[PBEsol] lithium manganese tin selenide (Li₂MnSnSe₄) (I4̄, no. 82), Ag-for-Mn substitution (Ag_Mn), 1 in 4 (remark: doubtful: the moment doesn't fit the electron count, so bands are partly filled on this k-mesh): total spin moment ms of the cell = 4.375 μB, largest local spin magnetic moment μ_spin = 4.041 μB
[HSE06] Pt-Ni compound Pt₄Ni (I4/m, no. 87) (remark: doubtful: it includes the strain energy of another functional's geometry): enthalpy of formation = -0.16 eV/atom
[PBEsol] imiterite (HgAg₂S₂) (P2₁/c, no. 14), (010) slab, 15.7 Å film: surface formation energy = 0.47 J/m^2
[MGGAC] zirconium nickel phosphide (ZrNi₄P₂) (P4₂/mnm, no. 136), W-for-Zr substitution (W_Zr), 1 in 4: density of states within about 0.4 eV of the Fermi energy = 0.672 states/eV per atom
[rVV10] ordered MoS₀.₂₅SeTe₀.₇₅ (Cm, no. 8), neutral Mo-on-Te antisite defect (Mo_Te) (site 1 of 3), 24-atom cell: total spin moment ms of the cell = 1.972 μB, largest local spin magnetic moment μ_spin = 1.049 μB
[r2SCAN] V-Cr compound VCr (Imma, no. 74): density of states within about 0.2 eV of the Fermi energy = 0.761 states/eV per atom, average band velocity magnitude at EF = 4.168 10⁵ m/s
[LAK] high-pressure clinoenstatite (magnesium metasilicate) (C2/c, no. 15), Sb-for-Si substitution (Sb_Si), 1 in 12: total spin moment ms of the cell = 1 μB, largest local spin magnetic moment μ_spin = 0.235 μB
[HSE06] ScSbSe (P4/nmm, no. 129): theoretical Eg = 0.00 eV
[r2SCAN+rVV10] Co-Ni compound CoNi₄ (I4/m, no. 87), (110) slab, 7.8 Å film: magnetic moment per atom = 1.00 μB/atom
[r2SCAN] Sc-Ag-Ga compound Sc₂Ag₃Ga₂ (Cmmm, no. 65): a-axis lattice constant = 4.108 Å, b-axis lattice constant = 18.98 Å, c = 3.263 Å, volumetric mass density = 7.219 g/cc, average nearest-neighbor distance = 2.704 Å, shortest nearest-neighbor distance = 2.500 Å
[TASK] HfCuZn (P-6m2), (11-20) surface, 8.6 Å film: density of states within about 0.2 eV of the Fermi energy = 0.894 states/eV per atom
[r2SCAN] Ca-Mg-Ag compound Ca₂MgAg₃ (P3̄m1, no. 164), Ta-for-Ca substitution (Ta_Ca) (site 2 of 3), 1 in 12: a-axis lattice constant = 5.014 Å, c = 12.29 Å, mean distance between the dopant and its 8 nearest neighbours = 2.792 Å, ΔV_atom/V_atom = -2.191 %